Computed values

| formula | case | functional | remark | result |
|---|---|---|---|---|
| RuF₅ adsorbed on Al-terminated RuAl(100) precovered with 11.2 F per nm² | A = 1.07 nm² | rev-vdW-DF2 | the surface itself rearranges; the layer rearranges into a higher form than its reference, and a lower one may exist | minimum bond length from adsorbed-species ruthenium to surface aluminum 2.65 Å; minimum Ru-Ru bond length between adsorbate and surface 3.01 Å; minimum bond length from adsorbed-species fluorine to surface aluminum 1.77 Å; maximum Ru-F bond length within the adsorbate 2.08 Å |
| RuOF$_4$ adsorbed on Ru(0001) with an Al precoverage of 13.8 nm⁻² | 1.02 nm² surface supercell | rev-vdW-DF2 | an adsorbed state may be short-lived; it may split as it lands | minimum bond length from adsorbed-species ruthenium to surface aluminum 2.62 Å; minimum bond length from adsorbed-species fluorine to surface aluminum 1.76 Å; minimum bond length from adsorbed-species oxygen to surface aluminum 1.82 Å; maximum Ru-F bond length within the adsorbate 2.26 Å; length of the Ru–O bond in the adsorbed state 2.04 Å |